1. dissociation of MoO₂(NH₂)Cl₂* into MoO₂Cl₂* and NH₂* on Mo/N-terminated β-Mo₂N(001): harmonic transition-state theory on optB88-vdW//rev-vdW-DF2 (remark: the same calculation in rev-vdW-DF2 missed its lab check on barriers) decadic logarithm of the forward rate coefficient in s⁻¹ at 200 °C 7.7, decadic logarithm of the forward rate coefficient in s⁻¹ at 300 °C 8.7, decadic logarithm of the forward rate coefficient in s⁻¹ at 400 °C 9.3, log10 of the reverse rate constant in s⁻¹ at 300 °C, per site at unit coverages 2.8
2. Mo(CO)₅/Mo₃Si(110) (Si-terminated): rev-vdW-DF2 (remark: a bond is so stretched that an adsorbate may be little more than its pieces) Bader charge on the adsorbate (net) -1.41 e, Δφ on adsorption at 2.03 nm² per adsorbate 0.48 eV, highest harmonic vibrational frequency of the adsorbate 1999 cm-1
3. amorphous SiO₂ with 4.1×10¹⁴ OH/cm², reaction O-H* + Ru(EtCp)2 → O-Ru(EtCp)* + EtCpH (Ru(EtCp)2 = bis(ethylcyclopentadienyl)ruthenium) at a full inhibitor layer of 1,2,4-triazole (bound by triazole + OH* → C2H2N3* + H2O; 3.4 per nm²), lateral cell area: 1.45 nm²: ωB97M-V//r²SCAN+rVV10 (remark: not checked against measurements; from a constrained structure, not a true saddle; one patch of a glass that a learned potential made; the slab has a lower form) transition-state energy relative to the separated reactants 5.43 eV, activation barrier relative to the adsorbed state 6.33 eV
4. interstitial Mo atom in organosilicate glass (SiCOH) with 25% CH₂ bridges, charge state 0, averaged over cells: r2SCAN (remark: not checked against measurements; the glass is a bond-switching model; an electronic state is unsure; a lower path may be missing) migration energy barrier to a distance of 10 Å, referenced to the lowest site 3.09 eV
5. gas-phase DEA pathway of NbF₅(C₂H₄) with NbF₅⁻ as the ionic fragment and C₂H₄ as the neutral fragment: B2GP-PLYP-D3(BJ)//ωB97X-D3(BJ) (remark: not checked against measurements) thermodynamic threshold (T = 0 K) -1.47 eV
6. interstitial B at the Σ9 (221)[1-10] symmetric tilt grain boundary in fluorite CoSi2, 1 solute atom per 1.27 nm²: r2SCAN (remark: not checked against measurements) Δ(2γ_int) per solute atom in the Rice-Wang model, solute in the as-cleaved position (negative = embrittling) -0.26 eV, segregation-induced change in ideal work of fracture per unit area, solute staying at its as-cleaved site -0.03 J m⁻², E_seg^FS of an interstitial solute from bulk CoSi₂, solute kept at its as-cleaved position (negative = bound) -1.71 eV
7. dimerized Si(100) slab (2×1 reconstruction, one terminal H per dimer atom), band of the Si-H stretch of SiH bonded to three Si (one mode per cell) at the reacting site before the step Si-H* + SiMe3(NMe2) → Si-SiMe3* + HNMe2, lateral cell size 1.2 nm²: PBEsol (remark: not checked against measurements) out-of-plane IR intensity per cell 13 km/mol
8. dissociative electron attachment to gas-phase Mo(PF₃)₃ forming PF₃⁻ and Mo(PF₃)₂: PBE0-D3(BJ)//ωB97X-D3(BJ) (remark: not checked against measurements; a ground state's spin is unsure) thermodynamic threshold (T = 0 K) 2.93 eV
9. amorphous Ga₂O₃, O atom (bonded to 3 Ga; 2.78 Å from the defect) at an O vacancy holding one H (charge +1; as H on metal; the missing O was bonded to 3 Ga; nearest metals Ga at 1.8 Å, Ga at 2.0 Å, Ga at 2.3 Å, Ga at 3.1 Å and Ga at 3.2 Å): r2SCAN (remark: not checked against measurements; a learned potential made the glass; without the cell's charged background, about 0.2 eV higher per unit of positive charge; with the core hole its sign may differ) initial-state oxygen 1s core-electron binding energy minus its mean value in the film without defects 0.09 eV, initial-state O 1s core-level shift (CLS) from the same atom's binding energy in the pristine structure -0.64 eV
10. otherwise clean Si0.5Ge0.5(001)-2×1, strained to the lattice of Si (−2.0%), reaction PH* → P* + H* (decomposition of an adsorbed fragment; the group's H moves to a surface Ge atom that is bonded to its site) bridging neighbouring atoms of two dimers in one row (Si and Si), 2.36 nm² cell: rev-vdW-DF2//r²SCAN+rVV10 (remark: r2SCAN+rVV10 missed its lab check on barriers; one random arrangement of the alloy; the reference surface relaxed to a lower form) energy barrier 1.18 eV, reverse barrier 0.68 eV
11. orthorhombic Lu₃Ge₄ (lutetium germanide) (space group Cmcm, #63), r2SCAN-relaxed structure, a < b < c: HSE06 specific Sharvin conductance, (111) plane 0.307 ×10¹⁵ S/m²
12. indium zinc oxide (amorphous, 2 In per 1 Zn), O atom (bonded to 4 In; 2.60 Å from the defect) at an O vacancy (charge +2; the missing O was bonded to 3 In and 1 Zn; nearest metals Zn at 1.9 Å, In at 2.3 Å, In at 2.6 Å, In at 2.7 Å and In at 3.2 Å): HSE06 on r²SCAN geometries (remark: such values missed their lab check; a learned potential made the glass) ¹⁷O QCC (C_Q) 4.37 MHz